monoclinic PbNa<sub>2</sub>K<sub>2</sub>O<sub>4</sub> [C2/m, No. 12] | vdW-DF-cx (remark: doubtful: it includes the strain energy of another functional's geometry) | ΔH<sub>f</sub> -1.46 eV per atom